DFT results

Sc$_3$Co$_2$In$_4$ [P-6]; DFT-PBEsol; theoretical density: 7.09 g/cm³; decomposition energy (negative if stable): -6 meV atom⁻¹; density of states at the Fermi level: 0.52 per eV per atom
Na$_2$AsTe$_3$ [P2$_1$/c]; r2SCAN+rVV10; theoretical density: 4.18 g/cm³; decomposition energy (negative if stable): 81 meV atom⁻¹; cohesive energy per atom: 2.64 eV atom⁻¹
Sc$_3$As$_2$Te [C2/m]; DFT (r2SCAN); theoretical density: 5.17 g/cm³; decomposition energy (negative if stable): 40 meV atom⁻¹; cohesive energy per atom: 4.88 eV atom⁻¹; density of states at the Fermi level: 0.38 per eV per atom
MgHf$_4$N$_5$ [I4/m]; DFT (r2SCAN); theoretical density: 11.86 g/cm³; decomposition energy (negative if stable): 17 meV atom⁻¹; cohesive energy per atom: 6.99 eV atom⁻¹; density of states at the Fermi level: 0.19 per eV per atom
CdGaSbS [Pmn2$_1$]; r2SCAN+rVV10; theoretical density: 5.24 g/cm³; decomposition energy (negative if stable): 17 meV atom⁻¹; cohesive energy per atom: 3.04 eV atom⁻¹
YInTe$_2$ [R-3m]; r2SCAN+rVV10; theoretical density: 5.73 g/cm³; decomposition energy (negative if stable): 19 meV atom⁻¹; cohesive energy per atom: 4.14 eV atom⁻¹; density of states at the Fermi level: 0.02 per eV per atom
CuGaCl$_4$ [P-42c]; r2SCAN+rVV10; theoretical density: 3.23 g/cm³; decomposition energy (negative if stable): -34 meV atom⁻¹; cohesive energy per atom: 3.22 eV atom⁻¹
Y$_3$Pd$_6$Zn$_2$ [Im-3m]; DFT (r2SCAN); theoretical density: 8.23 g/cm³; decomposition energy (negative if stable): 49 meV atom⁻¹; cohesive energy per atom: 4.43 eV atom⁻¹; density of states at the Fermi level: 0.41 per eV per atom
HgSbAs [R3m]; rev-vdW-DF2; theoretical density: 7.42 g/cm³; decomposition energy (negative if stable): 60 meV atom⁻¹; density of states at the Fermi level: 0.17 per eV per atom
TiV$_2$O$_4$ [C2/m]; DFT (r2SCAN); theoretical density: 4.93 g/cm³; decomposition energy (negative if stable): 40 meV atom⁻¹; cohesive energy per atom: 6.37 eV atom⁻¹
CaLaC [C2/m]; DFT (r2SCAN); theoretical density: 3.36 g/cm³; decomposition energy (negative if stable): 5 meV atom⁻¹; cohesive energy per atom: 4.73 eV atom⁻¹; density of states at the Fermi level: 0.61 per eV per atom
TiCo6Ge6 [P6/mmm]; DFT (r2SCAN); theoretical density: 8.50 g/cm³; decomposition energy (negative if stable): 76 meV atom⁻¹; cohesive energy per atom: 4.48 eV atom⁻¹; density of states at the Fermi level: 0.40 per eV per atom
TiCuIn [Cmcm]; DFT (r2SCAN); theoretical density: 7.64 g/cm³; decomposition energy (negative if stable): 43 meV atom⁻¹; cohesive energy per atom: 3.82 eV atom⁻¹; density of states at the Fermi level: 0.47 per eV per atom
rhombohedral Ca$_3$SiO$_5$ [R3m]; DFT (r2SCAN); theoretical density: 3.09 g/cm³; decomposition energy (negative if stable): 52 meV atom⁻¹; cohesive energy per atom: 6.04 eV atom⁻¹ [observed: density = 3.139 g/cm³ (hatrurite, 298 K)]
NaNb$_3$O$_8$ [P2$_1$/c]; DFT (r2SCAN); theoretical density: 4.87 g/cm³; decomposition energy (negative if stable): -14 meV atom⁻¹; cohesive energy per atom: 6.44 eV atom⁻¹
LaBS$_3$ [Pna2$_1$]; DFT (r2SCAN); theoretical density: 3.84 g/cm³; decomposition energy (negative if stable): -51 meV atom⁻¹; cohesive energy per atom: 5.34 eV atom⁻¹
SrSnGeO5 [C2/c]; r2SCAN+rVV10; theoretical density: 5.57 g/cm³; decomposition energy (negative if stable): -24 meV atom⁻¹; cohesive energy per atom: 5.33 eV atom⁻¹
Ruddlesden–Popper Sr3V2O7 [I4/mmm]; r2SCAN+U; theoretical density: 5.24 g/cm³; decomposition energy (negative if stable): 7 meV atom⁻¹
Zr2CuGe2 [C2/m]; DFT (r2SCAN); theoretical density: 7.55 g/cm³; decomposition energy (negative if stable): 12 meV atom⁻¹; cohesive energy per atom: 5.32 eV atom⁻¹; density of states at the Fermi level: 0.44 per eV per atom
NaMn$_5$Br$_{12}$ [C2/m]; r2SCAN+U+rVV10; theoretical density: 4.28 g/cm³; decomposition energy (negative if stable): 23 meV atom⁻¹
CaPt$_2$Zn$_4$ [P4$_2$/mnm]; DFT (r2SCAN); theoretical density: 9.69 g/cm³; decomposition energy (negative if stable): -9 meV atom⁻¹; cohesive energy per atom: 3.41 eV atom⁻¹; density of states at the Fermi level: 0.29 per eV per atom
Ca2MnTiO6 [P21/c]; r2SCAN+U; theoretical density: 4.31 g/cm³; decomposition energy (negative if stable): 12 meV atom⁻¹
alpha-LiSiON; DFT (r2SCAN); theoretical density: 2.76 g/cm³; decomposition energy (negative if stable): -15 meV atom⁻¹; cohesive energy per atom: 5.51 eV atom⁻¹
ScNbGe [P4/nmm], treated as non-magnetic; DFT (r2SCAN); theoretical density: 6.14 g/cm³; cohesive energy per atom: 5.49 eV atom⁻¹; density of states at the Fermi level: 1.187 per eV per atom